First-principles data

We ran hybrid DFT (HSE06) on trigonal InGeO3 (space group P-31m) and found that its κ_lat (a axis, 300 K, HSE06 BTE) is 25.18 W/mK, its κph,b (300 K, HSE06 BTE) is 25.18 W/mK, its lattice thermal cond. κ_latt ∥ c (T = 300 K, HSE06, Boltzmann eq.) is 13.54 W/mK, its cutoff MFP giving half of the total lattice thermal conductivity at 300 K by the BTE with the HSE06 hybrid functional is 240.1 nm, its isotopically pure mean κL at 300 K (HSE06, BTE) is 21.52 W/mK and its fractional four-phonon scattering rate Γ4/Γ_tot of heat-carrying phonons at 300 K from the HSE06 Boltzmann transport equation (BTE) is 3.3 %. We ran hybrid DFT (HSE06) on tetragonal Zn2GeSiAs4 (space group I-4) and found that its κ_lat (a axis, 300 K, HSE06 BTE) is 19.16 W/mK, its κph,b (300 K, HSE06 BTE) is 19.16 W/mK, its lattice thermal cond. κ_latt ∥ c (T = 300 K, HSE06, Boltzmann eq.) is 19.33 W/mK, its cutoff MFP giving half of the total lattice thermal conductivity at 300 K by the BTE with the HSE06 hybrid functional is 253.8 nm, its isotopically pure mean κL at 300 K (HSE06, BTE) is 19.86 W/mK and its fractional four-phonon scattering rate Γ4/Γ_tot of heat-carrying phonons at 300 K from the HSE06 Boltzmann transport equation (BTE) is 9.0 %. We ran HSE06+D3 on trigonal Ho2GeCl2 (space group P-3m1) and found that its κ_lat (a axis, 300 K, HSE06 BTE) is 7.94 W/mK, its κph,b (300 K, HSE06 BTE) is 7.94 W/mK, its lattice thermal cond. κ_latt ∥ c (T = 300 K, HSE06, Boltzmann eq.) is 1.16 W/mK, its fractional four-phonon scattering rate Γ4/Γ_tot of heat-carrying phonons at 300 K from the HSE06 Boltzmann transport equation (BTE) is 6.2 %, its HSE06 BTE lattice thermal conductivity κL in the best-conducting direction at 300 K is 7.94 W/mK and its cutoff MFP giving half of the total lattice thermal conductivity at 300 K by the BTE with the HSE06 hybrid functional is 30.0 nm. We ran hybrid DFT (HSE06) on YSc2N3 (space group P-3m1) and found that its κ_lat (a axis, 300 K, HSE06 BTE) is 16.76 W/mK, its κph,b (300 K, HSE06 BTE) is 16.76 W/mK, its lattice thermal cond. κ_latt ∥ c (T = 300 K, HSE06, Boltzmann eq.) is 15.05 W/mK, its cutoff MFP giving half of the total lattice thermal conductivity at 300 K by the BTE with the HSE06 hybrid functional is 36.7 nm, its isotopically pure mean κL at 300 K (HSE06, BTE) is 16.19 W/mK and its fractional four-phonon scattering rate Γ4/Γ_tot of heat-carrying phonons at 300 K from the HSE06 Boltzmann transport equation (BTE) is 5.9 %. When tetragonal ZrGeO4 (space group I41/a) is calculated with hybrid DFT (HSE06), the κ_lat (a axis, 300 K, HSE06 BTE) is 14.99 W/mK, the κph,b (300 K, HSE06 BTE) is 14.99 W/mK, the lattice thermal cond. κ_latt ∥ c (T = 300 K, HSE06, Boltzmann eq.) is 9.23 W/mK, the cutoff MFP giving half of the total lattice thermal conductivity at 300 K by the BTE with the HSE06 hybrid functional is 32.7 nm, the isotopically pure mean κL at 300 K (HSE06, BTE) is 13.36 W/mK and the fractional four-phonon scattering rate Γ4/Γ_tot of heat-carrying phonons at 300 K from the HSE06 Boltzmann transport equation (BTE) is 2.1 %. When MgNi4O8 (space group R-3m) is calculated with hybrid DFT (HSE06) (remark: without scattering by spins, k-mesh untested), the κ_lat (a axis, 300 K, HSE06 BTE) is 41.88 W/mK, the κph,b (300 K, HSE06 BTE) is 41.88 W/mK, the lattice thermal cond. κ_latt ∥ c (T = 300 K, HSE06, Boltzmann eq.) is 8.44 W/mK, the isotopically pure mean κL at 300 K (HSE06, BTE) is 31.86 W/mK and the HSE06 BTE lattice thermal conductivity κL in the best-conducting direction at 300 K is 41.88 W/mK. We ran hybrid DFT (HSE06) on orthorhombic MgTa2O6 (space group Pbcn) and found that its κ_lat (a axis, 300 K, HSE06 BTE) is 5.28 W/mK, its κph,b (300 K, HSE06 BTE) is 3.51 W/mK, its lattice thermal cond. κ_latt ∥ c (T = 300 K, HSE06, Boltzmann eq.) is 5.74 W/mK, its cutoff MFP giving half of the total lattice thermal conductivity at 300 K by the BTE with the HSE06 hybrid functional is 35.1 nm, its isotopically pure mean κL at 300 K (HSE06, BTE) is 4.87 W/mK and its fractional four-phonon scattering rate Γ4/Γ_tot of heat-carrying phonons at 300 K from the HSE06 Boltzmann transport equation (BTE) is 6.5 %. When 3R-CuAlO2 is calculated with hybrid DFT (HSE06), the κ_lat (a axis, 300 K, HSE06 BTE) is 53.64 W/mK, the κph,b (300 K, HSE06 BTE) is 53.64 W/mK, the lattice thermal cond. κ_latt ∥ c (T = 300 K, HSE06, Boltzmann eq.) is 77.10 W/mK, the cutoff MFP giving half of the total lattice thermal conductivity at 300 K by the BTE with the HSE06 hybrid functional is 94.4 nm, the isotopically pure mean κL at 300 K (HSE06, BTE) is 62.53 W/mK and the fractional four-phonon scattering rate Γ4/Γ_tot of heat-carrying phonons at 300 K from the HSE06 Boltzmann transport equation (BTE) is 9.0 %. In experiments on it, the thermal conductivity is 3.5 W/(m K) (delafossite, 298 K) and the thermal conductivity is 3.5 W/(m K) (delafossite, 298 K, bulk material). When matlockite-type SrBrF is calculated with hybrid DFT (HSE06), the κ_lat (a axis, 300 K, HSE06 BTE) is 2.55 W/mK, the κph,b (300 K, HSE06 BTE) is 2.55 W/mK, the lattice thermal cond. κ_latt ∥ c (T = 300 K, HSE06, Boltzmann eq.) is 1.25 W/mK, the cutoff MFP giving half of the total lattice thermal conductivity at 300 K by the BTE with the HSE06 hybrid functional is 5.7 nm, the isotopically pure mean κL at 300 K (HSE06, BTE) is 2.13 W/mK and the fractional four-phonon scattering rate Γ4/Γ_tot of heat-carrying phonons at 300 K from the HSE06 Boltzmann transport equation (BTE) is 13.7 %. We ran hybrid DFT (HSE06) on rhombohedral InF3 (space group R-3c) and found that its κ_lat (a axis, 300 K, HSE06 BTE) is 2.61 W/mK, its κph,b (300 K, HSE06 BTE) is 2.61 W/mK, its lattice thermal cond. κ_latt ∥ c (T = 300 K, HSE06, Boltzmann eq.) is 3.49 W/mK, its cutoff MFP giving half of the total lattice thermal conductivity at 300 K by the BTE with the HSE06 hybrid functional is 8.1 nm, its isotopically pure mean κL at 300 K (HSE06, BTE) is 2.90 W/mK and its fractional four-phonon scattering rate Γ4/Γ_tot of heat-carrying phonons at 300 K from the HSE06 Boltzmann transport equation (BTE) is 23.1 %. When Ba3Fe2Ge4O14 (space group C2) is calculated with hybrid DFT (HSE06) (remark: without scattering by spins), the κ_lat (a axis, 300 K, HSE06 BTE) is 1.79 W/mK, the κph,b (300 K, HSE06 BTE) is 1.81 W/mK, the lattice thermal cond. κ_latt ∥ c (T = 300 K, HSE06, Boltzmann eq.) is 2.50 W/mK, the isotopically pure mean κL at 300 K (HSE06, BTE) is 2.04 W/mK and the HSE06 BTE lattice thermal conductivity κL in the best-conducting direction at 300 K is 2.51 W/mK. When triclinic CrVMoO7 (space group P-1) is calculated with hybrid DFT (HSE06) (remark: without scattering by spins), the κ_lat (a axis, 300 K, HSE06 BTE) is 4.33 W/mK, the κph,b (300 K, HSE06 BTE) is 2.94 W/mK, the lattice thermal cond. κ_latt ∥ c (T = 300 K, HSE06, Boltzmann eq.) is 3.38 W/mK, the isotopically pure mean κL at 300 K (HSE06, BTE) is 3.56 W/mK and the HSE06 BTE lattice thermal conductivity κL in the best-conducting direction at 300 K is 4.44 W/mK. We ran hybrid DFT (HSE06) on monoclinic Al2Se3 (space group Cc) and found that its κ_lat (a axis, 300 K, HSE06 BTE) is 4.55 W/mK, its κph,b (300 K, HSE06 BTE) is 3.73 W/mK, its lattice thermal cond. κ_latt ∥ c (T = 300 K, HSE06, Boltzmann eq.) is 6.31 W/mK, its cutoff MFP giving half of the total lattice thermal conductivity at 300 K by the BTE with the HSE06 hybrid functional is 81.2 nm, its isotopically pure mean κL at 300 K (HSE06, BTE) is 4.79 W/mK and its fractional four-phonon scattering rate Γ4/Γ_tot of heat-carrying phonons at 300 K from the HSE06 Boltzmann transport equation (BTE) is 13.6 %. When tetragonal AgMg2AlS4 (space group I-42m) is calculated with hybrid DFT (HSE06), the κ_lat (a axis, 300 K, HSE06 BTE) is 3.87 W/mK, the κph,b (300 K, HSE06 BTE) is 3.87 W/mK, the lattice thermal cond. κ_latt ∥ c (T = 300 K, HSE06, Boltzmann eq.) is 4.16 W/mK, the cutoff MFP giving half of the total lattice thermal conductivity at 300 K by the BTE with the HSE06 hybrid functional is 59.9 nm, the isotopically pure mean κL at 300 K (HSE06, BTE) is 4.01 W/mK and the fractional four-phonon scattering rate Γ4/Γ_tot of heat-carrying phonons at 300 K from the HSE06 Boltzmann transport equation (BTE) is 21.2 %. When tetragonal Ag4SiO4 (space group P42/n) is calculated with hybrid DFT (HSE06), the κ_lat (a axis, 300 K, HSE06 BTE) is 1.37 W/mK, the κph,b (300 K, HSE06 BTE) is 1.37 W/mK, the lattice thermal cond. κ_latt ∥ c (T = 300 K, HSE06, Boltzmann eq.) is 1.07 W/mK, the cutoff MFP giving half of the total lattice thermal conductivity at 300 K by the BTE with the HSE06 hybrid functional is 13.1 nm, the isotopically pure mean κL at 300 K (HSE06, BTE) is 1.27 W/mK and the fractional four-phonon scattering rate Γ4/Γ_tot of heat-carrying phonons at 300 K from the HSE06 Boltzmann transport equation (BTE) is 20.5 %. We ran hybrid DFT (HSE06) on chalcopyrite BeGeP2 and found that its κ_lat (a axis, 300 K, HSE06 BTE) is 69.78 W/mK, its κph,b (300 K, HSE06 BTE) is 69.78 W/mK, its lattice thermal cond. κ_latt ∥ c (T = 300 K, HSE06, Boltzmann eq.) is 72.91 W/mK, its cutoff MFP giving half of the total lattice thermal conductivity at 300 K by the BTE with the HSE06 hybrid functional is 543.2 nm, its isotopically pure mean κL at 300 K (HSE06, BTE) is 85.16 W/mK and its fractional four-phonon scattering rate Γ4/Γ_tot of heat-carrying phonons at 300 K from the HSE06 Boltzmann transport equation (BTE) is 5.2 %.